Simulation summary

## non-crystalline In-Ga oxide of metal composition In:Ga = 2:1, O atom (neighbours Ga at 1.92 Å (which has 4 O), Ga at 1.93 Å (6 O), In at 2.23 Å (4 O), In at 2.62 Å (7 O); 2.34 Å from the defect) at an O vacancy (charge 0; the missing O was bonded to 2 In and 1 Ga; nearest metals In at 1.5 Å, In at 1.8 Å, Ga at 1.9 Å, Ga at 3.5 Å and In at 3.6 Å)
r²SCAN with half a core hole results
remark: such values missed their lab check; a learned potential made the glass
O K-edge NEXAFS onset shift referenced to the same atom without the defect: -0.30 eV
O K-edge XANES centroid shift (same atom, with defect minus without): -0.46 eV

## amorphous In-Zn oxide (In:Zn = 1:3), O atom (of a hydroxyl; neighbours In at 2.10 Å (which has 6 O), In at 2.20 Å (5 O), In at 2.32 Å (6 O); H at 0.973 Å; 0.97 Å from the defect) at interstitial H (charge +1; as a hydroxyl; nearest metals Zn at 2.3 Å, In at 2.5 Å, In at 2.5 Å, In at 2.7 Å and In at 2.8 Å)
LAK with a full core hole on r²SCAN geometries results
remark: such values missed their lab check; a learned potential made the glass
O K-edge NEXAFS onset shift referenced to the same atom without the defect: 2.26 eV
O K-edge XANES centroid shift (same atom, with defect minus without): 0.95 eV

## amorphous In-Ga-Zn-O (In:Ga:Zn = 2:1:3), O atom (neighbours Zn at 1.94 Å (which has 3 O), Zn at 1.97 Å (3 O), Zn at 2.01 Å (4 O), Zn at 2.06 Å (4 O); 3.24 Å from the defect) at an O vacancy (charge 0; the missing O was bonded to 2 In and 2 Zn; nearest metals In at 1.3 Å, Zn at 2.1 Å, In at 2.4 Å, Zn at 3.1 Å and Zn at 3.1 Å)
LAK with a full core hole on r²SCAN geometries results
remark: such values missed their lab check; a learned potential made the glass
O K-edge NEXAFS onset shift referenced to the same atom without the defect: -0.23 eV
O K-edge XANES centroid shift (same atom, with defect minus without): 0.13 eV

## amorphous In-Ga-Zn oxide (In:Ga:Zn = 4:1:1), O atom (of a hydroxyl; neighbours Zn at 2.06 Å (which has 4 O), Zn at 2.15 Å (4 O), In at 2.25 Å (6 O); H at 0.973 Å; 0.97 Å from the defect) at interstitial H (charge +1; as a hydroxyl; nearest metals Zn at 2.4 Å, Zn at 2.5 Å, In at 2.6 Å, Ga at 2.6 Å and Ga at 2.8 Å)
r²SCAN with half a core hole results
remark: such values missed their lab check; a learned potential made the glass
O K-edge NEXAFS onset shift referenced to the same atom without the defect: 2.59 eV
O K-edge XANES centroid shift (same atom, with defect minus without): 1.12 eV

## non-crystalline Ga-Zn oxide of metal composition Ga:Zn = 1:1, O atom (of a hydroxyl; neighbours Zn at 1.95 Å (which has 4 O), Zn at 1.95 Å (4 O), Zn at 2.35 Å (4 O); H at 0.970 Å; 0.97 Å from the defect) at interstitial H (charge +1; as a hydroxyl; nearest metals Zn at 2.3 Å, Zn at 2.4 Å, Zn at 2.5 Å, Zn at 2.8 Å and Zn at 3.2 Å)
r²SCAN with a full core hole results
remark: such values missed their lab check; a learned potential made the glass
O K-edge NEXAFS onset shift referenced to the same atom without the defect: 2.01 eV
O K-edge XANES centroid shift (same atom, with defect minus without): 0.71 eV

## amorphous In-Ga-Zn-O (In:Ga:Zn = 3:2:1), O atom (of those within 4 Å) whose 1s level changes most at an O vacancy (charge +2)
LAK with a full core hole on r²SCAN geometries results
remark: such values missed their lab check; a learned potential made the glass; some sites aren't minima in HSE06; some sites include a lasting rearrangement of the glass
mean shift of the O K-edge absorption onset relative to the same atom in the defect-free structure (36 sites): -0.25 eV
displacement of the oxygen K-edge absorption threshold energy from the same atom's defect-free value, minimum over 36 sites: -1.76 eV
defect-induced shift of the O K-edge XAS onset for the same atom (highest of 36 sites): 0.83 eV
1σ(ΔE_onset) for O K-edge absorption over 36 sites: 0.53 eV
E_onset(defect) − E_onset(defect-free) for the O K edge of the same atom, averaged over the 4 sites bound to 2 In and 1 Ga: -0.34 eV
edge-onset shift of the O K-edge X-ray absorption, same atom with versus without the defect, mean over 5 sites bonded to 2 In, 1 Ga and 1 Zn: -0.08 eV

## non-crystalline In-Ga oxide of metal composition In:Ga = 1:2, O atom (neighbours Ga at 1.85 Å (which has 4 O), Ga at 1.89 Å (4 O), Ga at 2.05 Å (5 O); 2.8 Å from the defect) at an O vacancy (charge +2; the missing O was bonded to 1 In and 2 Ga; nearest metals In at 2.1 Å, Ga at 2.2 Å, Ga at 2.4 Å, Ga at 3.0 Å and Ga at 3.7 Å)
r²SCAN with a full core hole results
remark: such values missed their lab check; a learned potential made the glass; includes a lasting rearrangement of the glass
O K-edge NEXAFS onset shift referenced to the same atom without the defect: 0.46 eV
O K-edge XANES centroid shift (same atom, with defect minus without): 0.13 eV

## non-crystalline In-Zn oxide of metal composition In:Zn = 1:1, O atom (neighbours Zn at 1.95 Å (which has 4 O), In at 2.07 Å (5 O), In at 2.13 Å (5 O); 3.56 Å from the defect) at an O vacancy (charge 0; the missing O was bonded to 1 In and 3 Zn; nearest metals In at 1.5 Å, Zn at 1.9 Å, Zn at 2.2 Å, Zn at 2.9 Å and Zn at 3.3 Å)
r²SCAN with a full core hole results
remark: such values missed their lab check; a learned potential made the glass
O K-edge NEXAFS onset shift referenced to the same atom without the defect: -0.47 eV
O K-edge XANES centroid shift (same atom, with defect minus without): -0.06 eV

## amorphous In-Ga-Zn-O (In:Ga:Zn = 2:2:1), O atom (of a hydroxyl; neighbours In at 2.16 Å (which has 5 O), In at 2.24 Å (6 O), In at 2.30 Å (6 O); H at 1.020 Å; 1.02 Å from the defect) at interstitial H (charge +1; as a hydroxyl; nearest metals In at 2.3 Å, In at 2.6 Å, In at 2.7 Å, In at 2.7 Å and Ga at 3.0 Å)
r²SCAN with half a core hole results
remark: such values missed their lab check; a learned potential made the glass; includes a lasting rearrangement of the glass
O K-edge NEXAFS onset shift referenced to the same atom without the defect: 2.12 eV
O K-edge XANES centroid shift (same atom, with defect minus without): 1.77 eV

## low-density non-crystalline InGaZnO4 (mass density 5.53 g/cm³), O atom (neighbours Ga at 1.86 Å (which has 4 O), Zn at 2.01 Å (3 O), Zn at 2.04 Å (4 O), In at 2.56 Å (6 O); 2.45 Å from the defect) at an O vacancy (charge +2; the missing O was bonded to 2 Ga and 2 Zn; nearest metals Zn at 2.1 Å, Ga at 2.3 Å, Ga at 2.4 Å, Zn at 2.4 Å and Ga at 2.9 Å)
r²SCAN with a full core hole results
remark: such values missed their lab check; a learned potential made the glass
O K-edge NEXAFS onset shift referenced to the same atom without the defect: -0.56 eV
O K-edge XANES centroid shift (same atom, with defect minus without): -0.14 eV

## non-crystalline In-Ga oxide of metal composition In:Ga = 1:1, O atom (neighbours Ga at 1.96 Å (which has 5 O), In at 2.11 Å (6 O), In at 2.19 Å (6 O), In at 2.27 Å (5 O); 2.09 Å from the defect) at an O vacancy (charge 0; the missing O was bonded to 2 In and 2 Ga; nearest metals Ga at 1.3 Å, In at 1.9 Å, In at 2.2 Å, Ga at 2.6 Å and Ga at 3.6 Å)
LAK with a full core hole on r²SCAN geometries results
remark: such values missed their lab check; a learned potential made the glass
O K-edge NEXAFS onset shift referenced to the same atom without the defect: -0.34 eV
O K-edge XANES centroid shift (same atom, with defect minus without): -0.08 eV

## non-crystalline Ga-Zn oxide of metal composition Ga:Zn = 5:1, O atom (of a hydroxyl; neighbours Zn at 1.98 Å (which has 5 O), Ga at 2.11 Å (5 O), Ga at 2.18 Å (5 O); H at 0.969 Å; 0.97 Å from the defect) at interstitial H (charge +1; as a hydroxyl; nearest metals Ga at 2.4 Å, Zn at 2.4 Å, Ga at 2.6 Å, Ga at 3.1 Å and Ga at 3.2 Å)
r²SCAN with half a core hole results
remark: such values missed their lab check; a learned potential made the glass
O K-edge NEXAFS onset shift referenced to the same atom without the defect: 1.92 eV
O K-edge XANES centroid shift (same atom, with defect minus without): 0.79 eV

## amorphous In-Ga-Zn-O (In:Ga:Zn = 1:4:1), O atom (neighbours Ga at 1.81 Å (which has 4 O), Ga at 1.90 Å (3 O), Ga at 2.04 Å (5 O); 2.89 Å from the defect) at an O vacancy (charge 0; the missing O was bonded to 1 In and 2 Ga; nearest metals Ga at 1.3 Å, Ga at 1.6 Å, In at 2.2 Å, In at 3.4 Å and Ga at 3.4 Å)
LAK with a full core hole on r²SCAN geometries results
remark: such values missed their lab check; a learned potential made the glass
O K-edge NEXAFS onset shift referenced to the same atom without the defect: -0.12 eV
O K-edge XANES centroid shift (same atom, with defect minus without): 0.10 eV

## non-crystalline In-Zn oxide of metal composition In:Zn = 5:1, O atom (of a hydroxyl; neighbours Zn at 2.01 Å (which has 4 O), In at 2.17 Å (5 O); H at 0.968 Å; 0.97 Å from the defect) at interstitial H (charge +1; as a hydroxyl; nearest metals Zn at 2.4 Å, In at 2.7 Å, In at 2.8 Å, In at 3.0 Å and In at 3.5 Å)
r²SCAN with half a core hole results
remark: such values missed their lab check; a learned potential made the glass
O K-edge NEXAFS onset shift referenced to the same atom without the defect: 2.39 eV
O K-edge XANES centroid shift (same atom, with defect minus without): 1.24 eV

## amorphous Ga-Zn oxide (Ga:Zn = 1:2), O atom (of those within 4 Å) whose 1s level changes most at an O vacancy (charge +2)
LAK with a full core hole on r²SCAN geometries results
remark: such values missed their lab check; a learned potential made the glass; most sites include a lasting rearrangement of the glass
defect-induced shift of the O K-edge XAS onset for the same atom (highest of 31 sites): 0.88 eV
1σ(ΔE_onset) for O K-edge absorption over 31 sites: 0.47 eV
E_onset(defect) − E_onset(defect-free) for the O K edge of the same atom, averaged over the 5 sites bound to 2 Ga and 1 Zn: 0.06 eV
E_onset(defect) − E_onset(defect-free) for the O K edge of the same atom, averaged over the 4 sites bound to 2 Ga and 2 Zn: 0.04 eV
E_onset(defect) − E_onset(defect-free) for the O K edge of the same atom, averaged over the 6 sites bound to 1 Ga and 2 Zn: -0.54 eV
E_onset(defect) − E_onset(defect-free) for the O K edge of the same atom, averaged over the 10 sites bound to 1 Ga and 3 Zn: -0.05 eV

## amorphous In-Ga-Zn-O (In:Ga:Zn = 3:1:1), O atom (of a hydroxyl; neighbours Ga at 1.93 Å (which has 5 O), Ga at 2.11 Å (6 O), In at 2.62 Å (6 O); H at 0.982 Å; 0.98 Å from the defect) at interstitial H (charge +1; as a hydroxyl; nearest metals Ga at 2.4 Å, In at 2.6 Å, Ga at 2.6 Å, In at 2.9 Å and In at 2.9 Å)
r²SCAN with half a core hole results
remark: such values missed their lab check; a learned potential made the glass
O K-edge NEXAFS onset shift referenced to the same atom without the defect: 1.91 eV
O K-edge XANES centroid shift (same atom, with defect minus without): 1.09 eV